Within r2SCAN+rVV10, a film of orthorhombic YSi(001) on cubic Laves phase NdMg2(111) is found to have a work of separation of 1.80 J m⁻², a minimum interfacial distance of 2.83 Å and a work function difference (YSi minus NdMg2) of 0.02 eV. Within r2SCAN+rVV10, a film of cubic Ca(111) on cubic Mo3Ge(111) is found to have a work of separation of 2.56 J m⁻², a minimum interfacial distance of 2.89 Å and a work function difference (Ca minus Mo3Ge) of -1.44 eV. Within r2SCAN+rVV10, a film of TaN(10-11) [P-62m] on C49 ZrSi2(010) is found to have a work of separation of 3.66 J m⁻², a minimum interfacial distance of 1.75 Å and a work function difference (TaN minus ZrSi2) of -1.33 eV. a film of B1 MgO(100) on cubic Ge(100) was studied in r2SCAN+rVV10, where its work of separation equals 0.38 J m⁻², its minimum interfacial distance equals 3.11 Å and its interfacial dipole shift equals -0.23 eV. Within r2SCAN+rVV10, C2/m Al2O3(100) on P4/nmm Bi2OS2(001) is found to have a work of separation of 0.46 J m⁻², a minimum interfacial distance of 2.84 Å and an interfacial dipole shift of 0.16 eV. a film of orthorhombic GeS(001) on cubic CdTe(110) was studied in r2SCAN+rVV10, where its work of separation equals 0.20 J m⁻², its minimum interfacial distance equals 2.75 Å and its interfacial dipole shift equals 0.00 eV. a film of Cu3Au-type VIr3(111) on cubic PdCu3(111) was studied in r2SCAN+rVV10, where its work of separation equals 4.35 J m⁻², its minimum interfacial distance equals 2.63 Å and its work function difference (VIr3 minus PdCu3) equals 0.65 eV. Within r2SCAN+rVV10, F-43m GaN(110) on Fdd2 Ba3P4(100) is found to have a work of separation of 1.25 J m⁻², a minimum interfacial distance of 1.81 Å and an interfacial dipole shift of 0.92 eV. a film of tetragonal Hf3Te2(001) on orthorhombic Rh2O3(100) was studied in r2SCAN+rVV10 (remark: this method failed a lab check: work of separation), where its work of separation equals 1.25 J m⁻². a film of cubic LaRu2(110) on cubic ScAuSn(110) was studied in r2SCAN+rVV10 (remark: this method failed a lab check: work of separation), where its work of separation equals 2.86 J m⁻². Within r2SCAN+rVV10, a film of tetragonal MoO2(100) on cubic Na2S(110) (remark: this method failed a lab check: work of separation) is found to have a work of separation of 0.69 J m⁻². a film of cubic Li2Te(111) on cubic K2Se(111) was studied in r2SCAN+rVV10, where its work of separation equals 0.38 J m⁻², its minimum interfacial distance equals 2.49 Å and its interfacial dipole shift equals 1.59 eV. Fm-3m Pt(100) on P42/m PdS(001) was studied in r2SCAN+rVV10 (remark: this method failed a lab check: work of separation), where its work of separation equals 2.57 J m⁻². Within r2SCAN+rVV10, P6/mmm VB2(10-12) on P2/c ScTaO4(11-1) (remark: this method failed a lab check: work of separation) is found to have a work of separation of 1.79 J m⁻². a film of full-Heusler Co2FeAl(100) on PbFCl-type NdSF(001) was studied in r2SCAN+rVV10 (remark: this method failed a lab check: work of separation), where its work of separation equals 2.54 J m⁻². I4/mcm Ta2B(001) on Fm-3m Co(100) was studied in r2SCAN+rVV10, where its work of separation equals 5.81 J m⁻², its minimum interfacial distance equals 2.15 Å and its work function difference (Ta2B minus Co) equals 0.88 eV.